First-principles data

We ran r2SCAN on the (100) surface of Mg2InBi (Pmmn) (8.0 Å film) and found that its calculated band gap E$_{g}$ is 0.00 eV.
We ran HISS on CoPSe(100) (Pca2$_{1}$, no. 29) (11.0 Å thick film) and found that its calculated band gap E$_{g}$ is 1.37 eV.
When Y$_{6}$RuGa$_{2}$(10-10) (P-62m, no. 189) (13.4 Å thick film) is calculated with HSE06, the calculated band gap E$_{g}$ is 0.00 eV.
We ran HSE12s on the (100) surface of HgC4N2H4Br2 (C2/m) (17.9 Å film) and found that its calculated band gap E$_{g}$ is 3.17 eV.